Computed values

| formula | system | functional | remark | result |
|---|---|---|---|---|
| decomposition of surface-bound CH3CH2O to surface-bound CH3CHO and hydrogen adatom on Ir(111) | - | rev-vdW-DF2 | not checked against measurements | reaction energy with each species adsorbed separately -0.36 eV |
| hydrogenated amorphous silicon nitride (SiN:H) with 20% H (modelled as Si44N62H26) | reaction Si-H + CH3OH → Si-OCH3 + H2 of one molecule with one Si-H bond, at one 1.49 Å bond picked for a low product, with the attacked Si bonded to 1 H and 3 N, and the leaving H to 1 Si | rev-vdW-DF2 on r²SCAN+rVV10 geometries | the same calculation in r2SCAN+rVV10 missed its lab check on reaction energies; the glass is a bond-switching model | ΔE_rxn (vs. free molecule + empty glass, by-product removed to the gas phase, negative = favourable) -1.49 eV |
| the reaction CH3C(CH2)(CH3)NH2* + O* → CH3C(CH)(CH3)NH2* + OH* on Mo(110) | - | r²SCAN+rVV10//rev-vdW-DF2 | not checked against measurements | reaction energy with each species adsorbed separately 0.46 eV |
| otherwise bare Si(001)-(2×1) with one C atom immediately beneath the site | reaction SiH2Cl* → SiH2* + Cl* (decomposition of an adsorbed fragment; the group's Cl moves to a surface Si atom that is two bonds from its site, and its Si atom bonds to a surface Si atom that is two bonds from its site) at the two atoms of one dimer (Si-SiH2Cl and Si-Cl), 2.36 nm² cell | HSE06-D3(BJ)//r²SCAN+rVV10 | not checked against measurements; a state with two lone dangling bonds may have a lower, spin-polarized form; other bonds change too | reaction energy (ΔE_rxn) 0.14 eV |
| decomposition of surface-bound CH3CH2OH to surface-bound CH3CH2O and hydrogen adatom on Ni(111) | - | rev-vdW-DF2 | not checked against measurements | reaction energy with each species adsorbed separately -0.64 eV |
| the reaction CCHCHCHC* + O* → CCHCCHC* + OH* on Co(0001) | - | rev-vdW-DF2 | not checked against measurements | reaction energy with each species adsorbed separately 0.80 eV |
| methylated amorphous SiO2 (a model of SiOCH), with 2.8 Si-CH3 and 1.4 OH per nm², carrying the product of O-H* + Ru(C6H6)(chd) → O-Ru(C6H6)(chd·H)* | reaction Ru(C6H6)(chd·H)* + H2 → Ru(chd·H)(H2)* + C6H6 (with further changes of bonds), 1.45 nm² cell | optB88-vdW//r²SCAN+rVV10 | not checked against measurements; one patch of a glass that a learned potential made; other bonds change too; the slab may have a lower form | energy of the adsorbed products relative to the separated reactants 0.55 eV; reaction energy from the separated reactants to the separated products 1.19 eV; by-product desorption energy 0.64 eV |
| surface step Ru(CH3)F4* + H* ⟶ RuF4* + CH4* on RuAl(100) terminated by Al | - | RPBE//rev-vdW-DF2 | this method puts whole depositions too far uphill | reaction energy with each species adsorbed separately -0.43 eV |
| non-crystalline Ta2O5 with 4.7 surface OH groups per square nanometer | reaction O-H* + Ru(EtCp)2 → O-Ru(EtCp)* + EtCpH (Ru(EtCp)2 = bis(ethylcyclopentadienyl)ruthenium) at a full inhibitor layer of acetic acid (bound by AcOH + OH* → C2H3O2* + H2O; 3.9 per nm²), less one molecule per cell,, 1.27 nm² cell | rev-vdW-DF2//r²SCAN+rVV10 | not checked against measurements; one patch of a glass that a learned potential made; other bonds change too; the slab has a lower form | energy of the adsorbed products relative to the separated reactants 0.26 eV; reaction energy from the separated reactants to the separated products 1.45 eV |
| SiCl2N(CH3)2* dissociation into SiClN(CH3)2* and Cl* on the Si-terminated C49-TiSi2(021) surface (a < c < b) | - | rev-vdW-DF2 | not checked against measurements | reaction energy with each species adsorbed separately -0.64 eV |
| reaction Ru(Cp)* + O* → Ru(cyclo[CCHCHCHCH])* + OH* on Ru(0001) | - | optB88-vdW//rev-vdW-DF2 | this method puts whole depositions too far uphill | reaction energy with each species adsorbed separately 0.71 eV |
| splitting of SiI(CH3)2* into co-products SiICH3* and CH3* on the (111) face of copper | - | rev-vdW-DF2 | not checked against measurements; an adsorbate has partly split | reaction energy with each species adsorbed separately 3.01 eV |
| TiN(100) (clean surface) | reaction [C2H6N]* + Ru(chd)(CO)3 → [C2H6N]Ru(chd)(CO)2* + CO (Ru(chd)(CO)3 = tricarbonyl(1,3-cyclohexadiene)ruthenium) at a full inhibitor layer of bis(dimethylamino)dimethylsilane (bound by SiMe2(NMe2)2 → SiC4H12N* + C2H6N*; 1.1 per nm²), less one molecule per cell,, 1.78 nm² cell | r²SCAN+rVV10 | not checked against measurements | energy of the adsorbed products relative to the separated reactants 0.55 eV; reaction energy from the separated reactants to the separated products 0.81 eV |
| splitting of Si(CH3)2(OH)* into co-products Si(CH3)(OH)* and CH3* on the (110) face of tungsten | - | rev-vdW-DF2 | not checked against measurements | reaction energy with each species adsorbed separately -0.41 eV |
| formation of Al(N(CH3)2)* and I* from Al(N(CH3)2)I* on the Al3Sc(111) surface terminated by aluminum and scandium | - | optB88-vdW//rev-vdW-DF2 | this method puts whole depositions too far uphill | reaction energy with each species adsorbed separately 0.18 eV |
| non-crystalline HfO2 with 6.7 surface OH groups per square nanometer | reaction [CH3S]* + Hf(NMe2)4 → NMe2* + [CH3S]Hf(NMe2)3 (Hf(NMe2)4 = tetrakis(dimethylamido)hafnium) at a full inhibitor layer of methanethiol (bound by MeSH + OH* → CH3S* + H2O; 3.3 per nm²), 1.19 nm² cell | rev-vdW-DF2//r²SCAN+rVV10 | not checked against measurements; one patch of a glass that a learned potential made | energy of the adsorbed products relative to the separated reactants -0.71 eV |
| Si(100) (2×1) reconstructed surface with every dimer atom capped by one H | reaction Si-H* + Hf(MeCp)2Me(OMe) → Si-Hf(MeCp)2(OMe)* + CH4 (Hf(MeCp)2Me(OMe) = methoxo(methyl)bis(methylcyclopentadienyl)hafnium), 1.18 nm² cell | r²SCAN+rVV10 | not checked against measurements; the gaseous product is hardly bound there | energy of the adsorbed products relative to the separated reactants -0.59 eV |
| bare rutile SnO2(110) | ligand transfer O* + CCl4 → O-CCl3* + Cl*, which hands Cl to a top Sn atom (originally bonded to 5 O), 1.29 nm² cell | r²SCAN+rVV10 | not checked against measurements; other bonds change too; sensitive to the slab's thickness | energy change from the separated reactants to the product -3.61 eV |
| the reaction CNH2* → NH2* + C* on Al/Rh-terminated RhAl(110) | - | rev-vdW-DF2 | not checked against measurements | reaction energy with each species adsorbed separately 0.88 eV |
| bare Pt(111) | reaction HfCpCl3 → HfCl3* + C5H5* (HfCpCl3 = trichloro(cyclopentadienyl)hafnium), 1.07 nm² cell | RPBE//r²SCAN+rVV10 | not checked against measurements; its electronic state is in doubt | energy of the adsorbed products relative to the separated reactants -0.57 eV |
| decomposition of surface-bound CH3CHCHCH2 to surface-bound CH2CHCHCH2 and hydrogen adatom on Rh(211) | - | optB88-vdW//rev-vdW-DF2 | not checked against measurements | reaction energy with each species adsorbed separately -0.29 eV |
| CH2CHN(CH2)CH2* dissociation to CH2CHNCH2* + CH2* on NiSi2(111)-Si | - | rev-vdW-DF2 | not checked against measurements | reaction energy with each species adsorbed separately 0.61 eV |
| the reaction CH3CH(O)CH2NCH* → CH3CH(O)CH2NC* + H* on Ni-terminated δ-Ni2Si(100) (axes b < a < c) | - | RPBE//rev-vdW-DF2 | not checked against measurements | reaction energy with each species adsorbed separately 0.22 eV |
| splitting of surface-bound SiClOC(CH3)(CHC(CH3)(O)) into surface-bound SiOC(CH3)(CHC(CH3)(O)) and one Cl adatom on the CsCl-type RuSi(110) slab terminated by Ru and Si | - | RPBE//rev-vdW-DF2 | not checked against measurements | reaction energy with each species adsorbed separately 0.42 eV |
| amorphous Al2O3 with 7.2 OH per nm², carrying the product of Mo(C6H6)2 → Mo(C6H6)* + C6H6 | reaction Mo(C6H6)* + H2 → MoH(C6H6)* + H* (with that H on an atom that held the fragment), 1.11 nm² cell | rev-vdW-DF2//r²SCAN+rVV10 | not checked against measurements; one patch of a glass that a learned potential made; the precursor's own reaction is doubtful; the slab has a lower form | reaction energy from the separated reactants to the adsorbed products, with the surface annealed 0.79 eV |
| elementary step SiHBr2* + * → SiHBr* + Br* on TaSi2(10-12) with Si termination | - | rev-vdW-DF2 | not checked against measurements; the surface itself rearranges | reaction energy with each species adsorbed separately -0.78 eV |
| the reaction HCHO* → CH2* + O* on Si-terminated hexagonal MoSi2(10-11) | - | rev-vdW-DF2 | not checked against measurements | reaction energy with each species adsorbed separately -1.06 eV |
| Re(0001) with 1.0×10¹⁴ Br/cm² on its terrace | etch step *ReBr + *Br → ReBr2(g) (the Re is an adatom, and takes Br from the terrace), 1.05 nm² cell | r²SCAN+rVV10 | not checked against measurements | energy change of the surface reaction up to the adsorbed products, without desorption 0.26 eV |
| elementary step Ta(C2H5)(CH3)3Cl* + * → Ta(C2H4)(CH3)3Cl* + H* on Al3Ta(110) with Al termination | - | rev-vdW-DF2 | this method puts whole depositions too far uphill | reaction energy with each species adsorbed separately 0.47 eV |
| the reaction BN* → B* + N* on Al/Co-terminated CoAl(110) | - | r²SCAN+rVV10//rev-vdW-DF2 | not checked against measurements; the slab's lower magnetic state isn't used | reaction energy with each species adsorbed separately 0.00 eV |
| elementary step CHNH* + * → HCN* + H* on CoSi2(111) with Si termination | - | rev-vdW-DF2 | not checked against measurements | reaction energy with each species adsorbed separately 0.26 eV |
| the reaction Al(hfac)Cl2* → Al(hfac)Cl* + Cl* on Al-terminated θ-CuAl2(001) | hfac: hexafluoroacetylacetonate | RPBE//rev-vdW-DF2 | this method puts whole depositions too far uphill | reaction energy with each species adsorbed separately -0.35 eV |